Calculated properties

| Formula | Space group | Functional | Result |
|---|---|---|---|
| In3Pt4La2 | #64 | r²SCAN | width of the energy range where the principal components of Re ε differ in sign 0.00 eV; average interband ε₂ between 800 and 2500 nm 43 |
| BiAuY4Se2 | #10 | r2SCAN+rVV10 | average interband ε₂ between 800 and 2500 nm 21 |
| Mn5V3Ti4 | #38 | r²SCAN | volume per atom 14.2 Å3/atom |
| AgScSb2 | #129 | r²SCAN | optical absorption per unit volume of a small spherical particle in water between 400 and 700 nm 14 μm²/μm³; optical absorption per unit volume of a small spherical particle in water between 700 and 1350 nm 5.3 μm²/μm³ |